DFT results

ωB97M-V//r2SCAN+rVV10 run on amorphous HfO2 with 6.7 OH per nm², reaction [C4H10O3P]H* + HfCl4 → [C4H10O3P]HfCl3* + HCl at a full inhibitor layer of butylphosphonic acid (bound by BuPO3H2 + OH* → PC4H10O3* + H2O; 3.3 per nm²), 1.19 nm² cell (remark: not checked against measurements; one patch of a glass that a learned potential made; the separated products may be too high) finished: reaction energy to the fully separated products, referenced to the separated reactants = -0.96 eV
r2SCAN+rVV10//rev-vdW-DF2 run on the reaction MoCp(CO)* → Mo(CO)* + (Cp)* on Mo(110) (remark: this method puts whole depositions too far uphill; close to its periodic image, so may depend on the cell's size) finished: reaction energy with each species adsorbed separately = 0.40 eV
DFT (r2SCAN) run on a-InGaZnO (In:Ga:Zn = 5:1:3), O atom (bonded to 3 In and 1 Zn; 3.63 Å from the defect) at an O vacancy (charge 0; the missing O was bonded to 2 In and 2 Zn; nearest metals Zn at 1.7 Å, Zn at 1.8 Å, In at 2.4 Å, In at 2.7 Å and Zn at 2.7 Å) (remark: not checked against measurements; a learned potential made the glass; with the core hole its sign may differ) finished: initial-state O 1s binding energy relative to the average for oxygen in the defect-free film = 0.45 eV, O 1s binding energy shift in the initial-state approximation, relative to the same atom without the defect = 0.03 eV
optB88-vdW//rev-vdW-DF2 run on CH2C(O)CHO adsorbed on Cu(111) (remark: the same calculation in rev-vdW-DF2 missed its lab check) finished: formation energy taking CH4(g), H2O(g) and H2(g) as reference states = 4.40 eV
rev-vdW-DF2 run on SiH2 adsorbed on Ru(10-15) (remark: some starts fell apart, so it may be short-lived) finished: Bader charge on the adsorbate (net) = 0.09 e, work function change upon adsorption at one adsorbate per 1.35 nm² = 0.00 eV, harmonic ν_max of the adsorbate = 1419 cm-1
HSE06 on r2SCAN geometries run on N-site-doped GaN (P63mc, [O]/([O]+[N]) = 2.78%, N_O = 1.2×10²¹ cm⁻³), periodic dopants in charge state q = 0, undoped lattice parameters from r2SCAN, w/o SOC (remark: this method missed its lab check) finished: Fermi level position above the VBM = 4.272 eV, upward shift of the absorption onset energy = 1.273 eV, optical effective mass of the conduction electrons = 0.440 mₑ, bare plasma frequency ωp = 1.96 eV
DFT (r2SCAN) run on AlN [P63mc], cleavage on the (01-12) plane, wurtzite structure, a corrugated cut whose sides interlock by 0.61 Å, with N outermost on both sides (remark: this cut was chosen for its relaxed work, and a flat one may break fewer bonds) finished: max. atomic magnetic moment (rigid opening displacement δ = 1.9 Å) = 0.49 μB, max. atomic magnetic moment (rigid opening displacement δ = 2.6 Å) = 0.53 μB, max. atomic magnetic moment (rigid opening displacement δ = 3.6 Å) = 0.70 μB
PBEsol (partly with r2SCAN force constants) + T-matrix and Boltzmann transport run on sapphire (Al2O3), Sb-for-Al substitution (SbAl), -2 charge state, Sb relaxed off-center, excluding scattering by free carriers, orientationally averaged (remark: the same calculation in r2SCAN missed its lab check on dopants that give free carriers; the defect's scattering is probably a little low; may not be converged in the phonon mesh; the change in the bonds probably reaches beyond the atoms calculated) finished: lattice thermal conductivity at 300 K for a defect concentration of 1 × 10¹⁷ cm⁻³ = 36.4 W/(m·K), κph (T = 300 K, n_def = 1 × 10¹⁸ cm⁻³) = 36.1 W/(m·K), κL at 300 K with 1 × 10¹⁹ defects/cm³ = 33.2 W/(m·K), lattice contribution to the thermal conductivity at 300 K with 1 × 10²⁰ defects per cm³ = 22.3 W/(m·K), phonon thermal conductivity at 300 K and a defect density of 1 × 10²¹ cm⁻³ = 9.55 W/(m·K)
PBE0-D3(BJ)//ωB97X-D3(BJ) run on gas-phase electron–CF2Br2 collision process yielding the CF2Br⁺ fragment ion, a neutral Br atom and 2 free electrons finished: 0 K thermochemical threshold energy = 11.07 eV
transition-state theory with Eckart tunneling on PW6B95-D3(BJ)//ωB97X-D3(BJ) run on gas-phase silylation Co(acac)2 + SiH4 → Co(SiH3)(acac) + Hacac, Hacac: acetylacetone (enol), acac: acetylacetonate (remark: not checked against measurements) finished: log₁₀ of the rate coefficient in cm³ molecule⁻¹ s⁻¹ at 100 °C in the high-pressure limit = -34.7, log₁₀ of the rate coefficient in cm³ molecule⁻¹ s⁻¹ at 200 °C in the high-pressure limit = -29.9, log₁₀ of the rate coefficient in cm³ molecule⁻¹ s⁻¹ at 300 °C in the high-pressure limit = -26.8, log₁₀ of the rate coefficient in cm³ molecule⁻¹ s⁻¹ at 400 °C in the high-pressure limit = -24.6
HSE06 + Boltzmann transport with a constant mean free path run on YNiGe [Pnma], r²SCAN meta-GGA geometry, axes labelled c, a, b from longest to shortest (remark: the same calculation in r2SCAN missed its lab check) finished: single-band carrier concentration at 295 K from the absolute value of the mean RH = 2.57 ×10²² cm⁻³, Hall mobility at 295 K normalized to a 1 nm mean free path = 1.53 cm² V⁻¹ s⁻¹
PBE0-D3(BJ)//ωB97X-D3(BJ) run on gaseous RhBr(CO)2, name: bromodicarbonylrhodium (remark: not checked against measurements) finished: VIE = 9.34 eV, adiabatic ionization energy (AIE) = 9.11 eV, vertical electron affinity (VEA) = 1.82 eV, EA_ad = 2.32 eV, vertical detachment energy (VDE) of the anion = 2.83 eV